DFT results

rev-vdW-DF2 predicts that Si-terminated CoSi$_2$(111) with one Si atom in the surface plane replaced by B (remark: this method missed its lab check on pure metals; the thin clean slab is slightly more stable with its upper planes slid) has a substitutional incorporation energy (B source: gaseous BH$_3$ minus 3/2 H$_2$, Si sink: crystalline Si) of 0.25 eV.

transition-state theory on r²SCAN+rVV10 predicts that the etch step *WI + *I → WI2(g) (the W is an adatom, and takes I from the terrace) on I-covered W(110) (3.5 I atoms per nm² on the terrace) (in-plane supercell area: 1.13 nm2) (remark: not checked against measurements; another form of the site takes a further ligand with no barrier; the products lie above the transition state) has a log10(k [s⁻¹]) of the activated step at 25 °C of 9.1, a log10(k [s⁻¹]) of the activated step at 250 °C of 10.6 and a log10(k [s⁻¹]) of the activated step at 600 °C of 11.4.

HSE06 on r²SCAN geometries gives an O atom (bonded to 2 In and 2 Zn; 3.22 Å from the defect) at interstitial H (charge +1; as a hydroxyl; nearest metals Ga at 2.4 Å, In at 2.7 Å, Ga at 2.8 Å, Zn at 2.9 Å and In at 3.5 Å) in amorphous InGaZnO4 of low density (5.53 g/cm³) (remark: such values missed their lab check; a learned potential made the glass; the sign means little, as η is near 1) a C_Q(¹⁷O) of -2.99 MHz.

HSE06-D3(BJ)//r²SCAN+rVV10 with a ωB97M-V cluster correction gives the etch step (*Ge)2(*GeH)Ge(OH) + HCl(g) → (*Ge)2(*GeH)GeCl + H2O(g) (HCl replacing OH) on (2×1)-reconstructed Ge(100) surface with one OH/H pair on every dimer and all OH on the same side of the row (at the Ge that starts bonded to O at 1.80, Ge at 2.44, Ge at 2.45 and Ge at 2.52 Å, whose 1.80 Å bond breaks, 1.28 nm² cell) (remark: not checked against measurements) a ΔE (separated reactants → separated products) of -0.62 eV, a final-state energy relative to the separated reactants (products still adsorbed) of -1.21 eV and an energy required to desorb the volatile reaction product of 0.58 eV.

HISS gives a Se vacancy with added N near the interface of amorphous HfO2 on monolayer WSe2 (1.6 Å into the monolayer WSe2 from interface 1) (remark: one site in one model; one charge is only metastable; the same calculation in HSE06 missed its lab check) an E(+1/0) − E$_v$, 1L-WSe$_2$ of -0.23 eV.

HSE06 gives interstitial Zr in diamond cubic Si [Fd-3m] (charge +1, spin 3/2, about Td symmetry, nucleus: Si with 4 Si at 2.34 to 2.36 Å, 4.54 Å from the atom with the most spin, mean of 12 alike) a ∫(ρ↑ − ρ↓) dV over the atom's Voronoi cell of 0.013 electrons, a s-projected spin magnetization within the atom's PAW sphere of 0.001 electrons, a p-orbital spin population in the atom's PAW sphere of -0.002 electrons and a N$_d$↑ − N$_d$↓ in the atom's PAW sphere of 0.002 electrons.

r²SCAN+rVV10//rev-vdW-DF2 gives the C–C scission step star-C4* → CCC* + C* on the Si-terminated (10-12) facet of NbSi$_2$ (star-C4: three bare carbon atoms around a fourth) (remark: not checked against measurements; the surface itself rearranges) a Δ$_r$E for separately adsorbed species of 0.18 eV.

HISS gives a Sb-on-N substitution in hexagonal GaN (net magnetization 1 μB (q = +3), 2 μB (q = +2)) (remark: the spin is unsure; this method missed its lab check) a (3+/2+) charge transition level above the VBM of 0.53 eV and a (3+/2+) charge transition level below the CBM of 3.53 eV.

r²SCAN+rVV10 predicts that tetragonal HfO$_2$:Sn (P42/nmc, Sn at 37.5% of cations) (relaxed lattice parameters and positions (zero stress), one Hf$_{20}$Sn$_{12}$O$_{64}$ SQS, no configurational averaging) (remark: the tetragonal cell is distorted, and is tetragonal only on average) has a cell volume per cation of 33.79 Å³.

scalar-relativistic CCSD(T) predicts that a single gas-phase pair of neutral Y and Mo atoms (lowest electronic state found, relative to the separated-atom limit) (remark: not checked against measurements; less sure, as one determinant describes the pair poorly) has an interaction energy ΔE$_{int}$ at 2 Å of -0.666 eV.

rev-vdW-DF2 predicts that the reaction Rh(C2H4)2(acac)* + O* → Rh(CH3C(O)CHC(CH2)O)(C2H4)2* + OH* on Rh(111) (acac: acetylacetonate) has a C–H distance in the transition state, breaking bond of 1.44 Å, a transition-state H–O distance for the bond being formed of 1.18 Å, a ν$_{imag}$ of the transition state (magnitude, slab frozen) of 1151 cm^-1, a total net Bader charge of the adsorbed species in the TS geometry of -0.90 e and a ZPE(TS) − ZPE(reactant state) of -0.14 eV.

r²SCAN-D4//PBE0-D3(BJ) gives the gas-phase reaction SiH3(NHEt) → SiH4 + HN=CHMe (remark: not checked against measurements) an enthalpy change of the reaction at 298 K of 130.7 kJ/mol.

PBE0-D3(BJ)/SMD//B3LYP-D4 gives Si–Si bond cleavage in the silicon cluster model Si(SiH$_3$)(OH)$_2$-SiH$_3$ by HF with HCl in aqueous solution (reactants plus 3 explicit H2O, preformed etchant complex conc. 1 M, associative mechanism) (remark: this method missed its lab check) a Gibbs energy of activation at 25 °C taken as the largest increase from the reactants or any preceding minimum of 92.0 kJ/mol and a decadic logarithm of the Eyring–Polanyi rate per bond in s⁻¹ at 25 °C with the pre-formed etchant complex at 1 mol dm⁻³ of -3.3.

r²SCAN-D4//ωB97X-D3(BJ) gives gaseous SiH3(NsBu2) (name: (di-sec-butylamino)silane (DSBAS)) (remark: not checked against measurements) a vertical ionization energy of 7.64 eV and an adiabatic ionization potential of 7.30 eV.

ωB97X-V predicts that the MoH(O)Cl$_3$···AlH$_2$Cl product complex formed by gas-phase ligand exchange between MoOCl$_4$ and AlH$_3$ (total electron spin 0) has an interatomic distance R(Mo-Cl) for the bond cleaved during the reaction of 4.28 Å, a bond order (Mayer) of the Mo–Cl bond broken on going from reactants to products of 0.00, an interatomic distance R(Al-H) for the bond cleaved during the reaction of 4.68 Å, a bond order (Mayer) of the Al–H bond broken on going from reactants to products of 0.00, a Mo-H bond distance (bond that forms during the reaction) of 1.63 Å and a Mayer bond order of the Mo–H bond formed in the reaction of 0.86.

r²SCAN on r²SCAN+rVV10 geometries predicts that a C atom (in C2H6N; bonded to 3 H and N; one of 2 alike) of the adsorbed product of the step Ti(NMe2)4 → Ti(NMe2)3* + NMe2* on clean Ru(0001) surface (adsorption density 0.99 nm⁻²) (remark: the product may have lower forms) has an initial-state Bader charge of C (no core hole) of 0.31 e, a Q$_{Bader}$ of C (final state, incl. core-hole charge) of -0.75 e, a Bader electrons gained by the adsorbate upon core-hole creation (overestimates the charge transfer) of 0.64 and a highest minus lowest initial-state C 1s core-level shift (CLS) among like atoms of 0.28 eV.